Computed values

With DFT (r2SCAN), we obtain for orthorhombic MnSn3 (Cmce) an electronic density of states at the Fermi level N(EF) of 0.48 per eV per atom. Calculations on tetragonal CaY2Ge2 (P4/mbm) with DFT (r2SCAN) yield an electronic density of states at the Fermi level N(EF) of 0.30 per eV per atom.